DFT results

compound & system & functional & remark & result \\
\hline
NH₂/H-terminated AlN(101̄0) (one NH₂ on each surface Al, one H on each surface N) & band of the symmetric N-H stretch of weakly hydrogen-bonded NH2 bonded to Al (3 modes per cell) at the reacting site before the step N-H* + Hf(NEtMe)4 → N-Hf(NEtMe)3* + HNEtMe, in-plane cell area of 0.9 nm² & GGA-PBEsol & - & harmonic wavenumber (intensity-weighted mean) 3309 cm-1 \\
gaseous PtO3⁻ & doublet, anion of: platinum trioxide & ωB97X-D3(BJ) & - & harmonic wavenumber (mode 1 of 6 in ascending order) 32 cm-1; harmonic wavenumber (mode 2 of 6 in ascending order) 240 cm-1; harmonic wavenumber (mode 3 of 6 in ascending order) 284 cm-1; harmonic wavenumber (mode 4 of 6 in ascending order) 761 cm-1; harmonic wavenumber (mode 5 of 6 in ascending order) 857 cm-1; harmonic wavenumber (mode 6 of 6 in ascending order) 899 cm-1 \\
gaseous ZrHF2⁻ & singlet, anion of: difluorohydridozirconium & ωB97X-D3(BJ) & - & harmonic wavenumber (mode 1 of 6 in ascending order) 134 cm-1; harmonic wavenumber (mode 2 of 6 in ascending order) 174 cm-1; harmonic wavenumber (mode 3 of 6 in ascending order) 414 cm-1; harmonic wavenumber (mode 4 of 6 in ascending order) 554 cm-1; harmonic wavenumber (mode 5 of 6 in ascending order) 603 cm-1; harmonic wavenumber (mode 6 of 6 in ascending order) 1443 cm-1 \\
clean Si(001)-(2×1) surface & band of the Si-Si stretch of SiH3 bonded to Si (one mode per cell) at the reacting site after the step Si2H6(g) → Si2H5* + H* (at neighbouring atoms of two dimers in one row (bare Si and bare Ge)), in-plane cell area of 2.4 nm² & r2SCAN+rVV10 & the product may have lower forms & harmonic wavenumber 435 cm-1 \\